Calculated properties

1. amorphous MoO3 with 4.1 OH per nm² (a model of molybdenum's native oxide), reaction [C4H10O3P]* + Ru(tmm)(CO)3 → [C4H10O3P]Ru(tmm)(CO)2* + CO (Ru(tmm)(CO)3 = tricarbonyl(trimethylenemethane)ruthenium) at a full inhibitor layer of butylphosphonic acid (bound by BuPO3H2 + OH* → PC4H10O3* + H2O; 3.4 per nm²), 1.46 nm² cell, gas at 10 Pa: transition-state theory on rev-vdW-DF2//r2SCAN+rVV10 (remark: not checked against measurements; an unconfirmed saddle; one patch of a glass that a learned potential made; with estimated vibrations) log10 of the net turnover frequency in s⁻¹ at 150 °C, neglecting competing reactions -17.3, log10 of the net turnover frequency in s⁻¹ at 250 °C, neglecting competing reactions -13.9, log10 of the net turnover frequency in s⁻¹ at 350 °C, neglecting competing reactions -11.6
2. clean Cu(100), reaction Hf(NMe2)4 → C8H23HfN4* + H* (by C-H scission; Hf(NMe2)4 = tetrakis(dimethylamido)hafnium) at a full inhibitor layer of aniline (bound by aniline → C6H6N* + ½ H2; 3.9 per nm²), less one molecule per cell,, 1.01 nm² periodic slab model: rev-vdW-DF2//r2SCAN+rVV10 (remark: not checked against measurements; a product has no bond to the surface, and might desorb; the inhibitors move aside, over an unknown barrier) reaction energy to the adsorbed products, relative to the separated reactants 0.10 eV
3. clean Ru(0001), reaction Hf(NMe2)4 → Hf(NMe2)3* + NMe2* (Hf(NMe2)4 = tetrakis(dimethylamido)hafnium) at a full inhibitor layer of butyltrihydroxysilane (bound by Si(nBu)(OH)3 → SiC4H11O3* + ½ H2; 5.1 per nm²), 1.57 nm² slab cell, gas phase at 10 Pa: transition-state theory on optB88-vdW//r2SCAN+rVV10 (remark: not checked against measurements; a surface atom is drawn up, over an unknown barrier; from a constrained structure, not a true saddle; includes a rearrangement of the surface; its electronic state is in doubt; the inhibitors move aside, over an unknown barrier; with estimated vibrations) log10 of the first-order rate constant for reaction of the adsorbed species, in s⁻¹, at 250 °C -53.6
4. bare Ir(111), MoO2Cl2 adsorbed on a full inhibitor layer of (dimethylamino)trimethylsilane (bound by SiMe3(NMe2) → SiC5H14N* + ½ H2; 1.9 per nm²), less one molecule per cell,, 1.59 nm² cell, gas at 10 Pa: transition-state theory on r2SCAN+rVV10 (remark: not checked against measurements; with estimated vibrations) log10 θ_mol,eq (fractional, non-reactive) at 400 °C 0.0
5. amorphous Al2O3 bearing 7.2 fluorine atoms per square nanometer, reaction Hf(OtBu)4 → Hf(OtBu)3* + OtBu* (Hf(OtBu)4 = tetrakis(tert-butoxo)hafnium), 2.22 nm² periodic slab model: rev-vdW-DF2//r2SCAN+rVV10 (remark: r2SCAN+rVV10 missed its lab check on barriers; a higher saddle may lie on the way; an unconfirmed saddle; one patch of a glass that a learned potential made; the slab has a lower form) apparent activation energy relative to the separated reactants -1.98 eV
6. Si0.5Ge0.5(100) carrying OH on the Si and H on the Ge of each dimer, alternately on either side of the row, HfCl4 adsorbed on a full inhibitor layer of (dimethylamino)trimethylsilane (bound by SiMe3(NMe2) + H* → SiC3H9* + C2H7N; 3.3 per nm²), less one molecule per cell,, 1.22 nm² slab cell, gas phase at 10 Pa: transition-state theory on HSE06-D3(BJ)//r2SCAN+rVV10 (remark: not checked against measurements; one random arrangement of the alloy; with estimated vibrations) log10 θ_mol,eq (fractional, non-reactive) at 250 °C -1.6
7. bare W(110), (cyclopentadienyl)tris(dimethylamido)hafnium adsorbed on a full inhibitor layer of butyltrihydroxysilane (bound by Si(nBu)(OH)3 → SiC4H11O3* + ½ H2; 5.4 per nm²), less one molecule per cell,, 1.48 nm² cell: rev-vdW-DF2//r2SCAN+rVV10 (remark: not checked against measurements; the reference layer relaxed to a lower form) E_ads of the molecule (negative = bound) -0.67 eV
8. bare cubic TaN(100), distorted, reaction Ru(acac)3 → Ru(acac)2* + acac* (Ru(acac)3 = tris(acetylacetonato)ruthenium), 1.54 nm² periodic slab model: optB88-vdW//r2SCAN+rVV10 (remark: not checked against measurements; a structure isn't fully relaxed; its electronic state is in doubt; the ideal slab's distortion is peculiar to this cell) reaction energy to the adsorbed products relative to the separated reactants (annealed surface) -8.31 eV
9. Cl-covered m-HfO2(-111) (terminal: 2.3 nm⁻², bridging: 6.9 nm⁻²), reaction Cl* + Hf(OtBu)4 → OtBu* + HfCl(OtBu)3 (Hf(OtBu)4 = tetrakis(tert-butoxo)hafnium), 1.31 nm² slab cell, gas phase at 10 Pa: transition-state theory on ωB97M-V//r2SCAN+rVV10 (remark: r2SCAN+rVV10 missed its lab check on sticking probabilities; a higher saddle may lie on the way; crowded by its periodic images; includes the strain of a crowded layer) E_a(from adsorbed state, 250 °C) in the Arrhenius rate law 2.23 eV, log10 of the first-order rate constant for reaction of the adsorbed species, in s⁻¹, at 250 °C -12.8, log10 of the backward rate constant (s⁻¹) at 250 °C -12.1, lg of the reactive collision probability at the surface at 250 °C -22.0
10. disordered RuO2 adlayer on Ru(0001) with surface OH coverage of 3.8 per nm² (model of native RuOx on Ru), reaction [C4H9S]* + MoCl5 → Cl* + [C4H9S]MoCl4 at a full inhibitor layer of butanethiol (bound by BuSH + OH* → C4H9S* + H2O; 3.8 per nm²), less one molecule per cell,, 1.57 nm² slab cell, gas phase at 10 Pa: transition-state theory on r2SCAN+rVV10 (remark: not checked against measurements; from a constrained structure, not a true saddle; one patch of a glass that a learned potential made; the adsorbed precursor is ionized, so this holds only at about one per cell; the reference layer relaxed to a lower form; with estimated vibrations) E_a(from adsorbed state, 400 °C) in the Arrhenius rate law 0.19 eV, log10 of the pre-exponential factor for the reaction from the adsorbed state in s⁻¹ at 400 °C 11.0, log10 of the first-order rate constant for reaction of the adsorbed species, in s⁻¹, at 400 °C 9.6
11. a-SiO2 with an OH site density of 4.1 sites/nm², dicarbonyl(cyclopentadienyl)(ethyl)ruthenium adsorbed on a full inhibitor layer of acetic acid (bound by AcOH + OH* → C2H3O2* + H2O; 3.4 per nm²), 1.45 nm² periodic slab model: transition-state theory on rev-vdW-DF2//r2SCAN+rVV10 (remark: not checked against measurements; one patch of a glass that a learned potential made; the slab has a lower form; with estimated vibrations) Arrhenius activation energy for molecular desorption (250 °C) 0.54 eV, decadic logarithm of the molecular desorption rate constant in s⁻¹ at 150 °C 11.5, decadic logarithm of the molecular desorption rate constant in s⁻¹ at 250 °C 12.7
12. bare Co(0001), reaction Ru(acac)2(CO)2 → C12H13O6Ru* + H* (by C-H scission; Ru(acac)2(CO)2 = bis(acetylacetonato)dicarbonylruthenium), 1.47 nm² cell, gas at 10 Pa: transition-state theory on rev-vdW-DF2//r2SCAN+rVV10 (remark: this method missed its lab check on sticking probabilities; a higher saddle may lie on the way; an unconfirmed saddle; crowded by its periodic images; from a constrained structure, not a true saddle; the adsorbed molecule has a nearly broken bond) E_a(from adsorbed state, 250 °C) in the Arrhenius rate law 0.20 eV, log10 of the first-order rate constant for reaction of the adsorbed species, in s⁻¹, at 250 °C 11.0
13. amorphous Si3N4 with 4.3 NH2 and 4.3 NH per nm², carrying the product of N-H* + Ru(cymene)(chd) → N-Ru(cymene)(chd·H)*, reaction Ru(cymene)(chd·H)* + H2 → Ru(chd·H)(H2)* + cymene (with the co-reactant's H-H bond parted), 1.16 nm² periodic slab model: r2SCAN+rVV10 (remark: crowded by its periodic images; one patch of a glass that a learned potential made; the reference surface relaxed to a lower form; the saddle covers only part of the step; the slab has a lower form; the surface rearranged as it relaxed) Bader charge on the reacting Ru atom in the transition state 0.81 e
14. bare Mo(110), reaction 2 SiC4H11O3* → Si2C4H13O6* + C4H9* at a full inhibitor layer of butyltrihydroxysilane (bound by Si(nBu)(OH)3 → SiC4H11O3* + ½ H2; 5.2 per nm²), 1.54 nm² cell: transition-state theory on rev-vdW-DF2//r2SCAN+rVV10 (remark: r2SCAN+rVV10 missed its lab check on layers' densities and losses; from a constrained structure, not a true saddle; other bonds change too; the product can fall back, so it assumes a further step that takes 1 s; the products may lie far above their lowest places; with estimated vibrations) log10 of the net turnover frequency in s⁻¹ at 150 °C, neglecting competing reactions -23.9, log10 of the net turnover frequency in s⁻¹ at 250 °C, neglecting competing reactions -19.4, log10 of the net turnover frequency in s⁻¹ at 350 °C, neglecting competing reactions -16.3, log10 of the net turnover frequency in s⁻¹ at 450 °C, neglecting competing reactions -14.0
15. clean Pt(111), reaction C5H14NSi* → CH2* + C4H12NSi* at a full inhibitor layer of (dimethylamino)trimethylsilane (bound by SiMe3(NMe2) → SiC5H14N* + ½ H2; 1.8 per nm²), 1.67 nm² periodic slab model: r2SCAN+rVV10 (remark: this method missed its lab check on layers' densities and losses; the products may lie far above their lowest places) energy change of reaction, with the products still adsorbed -0.04 eV
16. AlN(0001), with NH2 on three in four of the top Al atoms and NH3 on the rest, carrying the product of N-H* + MoO2(acac)2 → N-MoO(OH)(acac)2*, H2 adsorbed, 1.00 nm² cell: r2SCAN+rVV10 (remark: not checked against measurements; the polar slab has an unscreened field; the precursor's own reaction is doubtful; the reference surface relaxed to a lower form) E_ads of the molecule (negative = bound) -0.13 eV
17. bare C54-TiSi2(001), reaction Si-[C3H9Si]* + Hf(NMe2)4 → Si-Hf(NMe2)3* + [C3H9Si]NMe2* (Hf(NMe2)4 = tetrakis(dimethylamido)hafnium) at a full inhibitor layer of (dimethylamino)trimethylsilane (bound by SiMe3(NMe2) → SiC3H9* + C2H6N*; 1.3 per nm²), 1.57 nm² cell, gas at 10 Pa: transition-state theory on optB88-vdW//r2SCAN+rVV10 (remark: not checked against measurements; the slab has a lower form; with estimated vibrations) log10 of the first-order rate constant for reaction of the adsorbed species, in s⁻¹, at 250 °C -9.3
18. hydroxylated m-ZrO2(-111), bridging OH coverage 4.5 nm⁻², reaction [C2H5O]* + MoCl5 → Cl* + [C2H5O]MoCl4 at a full inhibitor layer of ethanol (bound by EtOH + OH* → C2H5O* + H2O; 4.5 per nm²), 1.33 nm² slab cell, gas phase at 10 Pa: transition-state theory on HSE06-D3(BJ)//r2SCAN+rVV10 (remark: not checked against measurements; from a constrained structure, not a true saddle; in the adsorbed product the ligand only bridges to the surface; the top may be a constrained point on the way into the layer; with estimated vibrations) log10 of the net turnover frequency in s⁻¹ at 250 °C, neglecting competing reactions 3.9, log10 of the net turnover frequency in s⁻¹ at 400 °C, neglecting competing reactions 3.1, log10 of the net turnover frequency in s⁻¹ at 550 °C, neglecting competing reactions 2.5
19. bare TiN(100), reaction [C8H17O3P]H* + Ru(EtCp)2 → [C8H17O3P]Ru(EtCp)* + EtCpH (Ru(EtCp)2 = bis(ethylcyclopentadienyl)ruthenium) at a full inhibitor layer of octylphosphonic acid (bound by OctPO3H2 → PC8H18O3* + ½ H2; 5.0 per nm²), 1.78 nm² cell: optB88-vdW//r2SCAN+rVV10 (remark: not checked against measurements; from a constrained structure, not a true saddle; its electronic state is in doubt) transition-state energy relative to the adsorbed state 8.31 eV
20. amorphous WO3 with 4.1 OH per nm² (a model of tungsten's native oxide), MoO2Cl2 adsorbed on a full inhibitor layer of butylphosphonic acid (bound by BuPO3H2 + OH* → PC4H10O3* + H2O; 1.4 per nm²), less one molecule per cell,, 1.46 nm² cell: ωB97M-V//r2SCAN+rVV10 (remark: not checked against measurements; one patch of a glass that a learned potential made) E_ads of the molecule (negative = bound) -0.73 eV
21. Si(100)(2×1) saturated with one OH/H pair per dimer (all OH on one side of the row), bis(cyclopentadienyl)ruthenium adsorbed, 1.18 nm² periodic slab model: transition-state theory on ωB97M-V//r2SCAN+rVV10 (remark: not checked against measurements) Arrhenius activation energy for molecular desorption (250 °C) 0.79 eV, decadic logarithm of the molecular desorption rate constant in s⁻¹ at 150 °C 7.2, decadic logarithm of the molecular desorption rate constant in s⁻¹ at 250 °C 9.0, decadic logarithm of the molecular desorption rate constant in s⁻¹ at 350 °C 10.2, decadic logarithm of the molecular desorption rate constant in s⁻¹ at 450 °C 11.1
22. (0001) surface of wurtzite CoO bearing 5.7 bridging OH groups per square nanometre, representing cobalt native oxide, reaction Mo(PhEt)2 → C16H19Mo* + H* (by C-H scission; Mo(PhEt)2 = bis(ethylbenzene)molybdenum), 1.40 nm² periodic slab model: rev-vdW-DF2//r2SCAN+rVV10 (remark: r2SCAN+rVV10 missed its lab check on barriers; a lower path may exist; a spin crossing wasn't calculated; a structure isn't fully relaxed; this method nearly closes the oxide's gap) transition-state energy relative to the adsorbed state 1.63 eV, apparent activation energy relative to the separated reactants 0.74 eV
23. a-TiO2 with an OH site density of 4.1 sites/nm², reaction O-H* + Ru(EtCp)(NC4H4) → O-Ru(EtCp)* + pyrrole (Ru(EtCp)(NC4H4) = (ethylcyclopentadienyl)(pyrrolyl)ruthenium), 1.46 nm² slab cell, gas phase at 10 Pa: transition-state theory on rev-vdW-DF2//r2SCAN+rVV10 (remark: not checked against measurements; one patch of a glass that a learned potential made) log10[k_des(product) (s⁻¹)] at 250 °C 10.3